First-principles data

Within ωB97X-D3(BJ), gaseous NI2⁺ (triplet, cation of: nitrogen diiodide) (remark: a ground state's spin is unsure) is found to have a zero-point energy of 0.084 eV. polar o-ZrO2 with 6.25% of the cations replaced by Si (clamped to the polar phase's (111) plane at 0% biaxial strain, in its own lowest orientation, one quasi-random Zr30Si2O64 cell) was studied in DFT (PBEsol) (remark: not checked against measurements), where its energy relative to the polar Pca21 film equals 0.0 meV per formula unit. A Zn atom (neighbours O at 1.87, 1.91 and 1.93 Å; nearest metal Ga at 3.16 Å; 2.49 Å from the defect) at interstitial H (charge 0; as H on metal; nearest metals Zn at 1.7 Å, In at 2.2 Å, Zn at 2.5 Å, Ga at 2.8 Å and In at 3.1 Å) in low-density non-crystalline InGaZnO4 (mass density 5.24 g/cm³) was studied in DFT (r2SCAN) (remark: a learned potential made the glass; the structure isn't a minimum in HSE06; this form is never the stable one in HSE06), where its net s spin on the atom (in its PAW sphere) equals -0.002 electrons, its net p spin on the atom (in its PAW sphere) equals -0.002 electrons and its net d spin on the atom (in its PAW sphere) equals 0.003 electrons. Within PBEsol on rescaled RPBE geometries, the F–vacancy complex in Co (No. 225) (ferromagnetic) (remark: not checked against measurements) is found to have a log10 of the vacancies per host atom needed to trap half of the F (100 °C) of -37.7, a log10 of the vacancies per host atom needed to trap half of the F (400 °C) of -21.6 and a log10 of the vacancies per host atom needed to trap half of the F (800 °C) of -14.1. Within optB88-vdW//rev-vdW-DF2, the elementary step cyclo[CH(SiCl2)CHCHCHCH]_ads → Cp_ads + SiCl2_ads at the silicon-terminated NbSi2(10-12) surface (remark: the same calculation in rev-vdW-DF2 missed its lab check) is found to have an activation barrier from the adsorbed reactant of 0.76 eV. The reaction Hf* + 4 F* + HNMe2(g) → Hf vacancy + HfF3(NMe2)(g) + HF(g) at a top Hf atom (originally bonded to 6 F) on amorphous-state HfF4 (1.39 nm² cell) was studied in r2SCAN+rVV10 (remark: this method missed its lab check on which materials etch; one site of one small amorphous model), where its overall reaction energy per atom removed equals 4.10 eV. Within DFT (r2SCAN), polar orthorhombic (Pca21) HfO2 with Gd on 6.25% of the cation sites and compensating vacancies on 1.56% of the O sites ((001) film at +2% biaxial strain, one quasi-random Hf30Gd2O63 cell, single domain, axis 1 the long one and 3 along the polarization as counted from fluorite) (remark: not checked against measurements) is found to have a piezoelectric constant d33,f of a clamped film (along its normal) of -6.26 pm/V. A Ge_Mg center in normal spinel Al2MgO4 was studied in r2SCAN with HSE06 band edges, where its zero phonon line (hole capture at charge 0) equals 4.44 eV, its relaxation energy (hole capture at charge 0) equals 1.40 eV, its mean phonon energy (hole capture at charge 0) equals 78 meV, its lower bound on the Huang Rhys factor (hole capture at charge 0) equals 18.0, its classical barrier to nonradiative capture (hole capture at charge 0) equals 1.65 eV and its emission width at 300 K (hole capture at charge 0) equals 0.81 eV.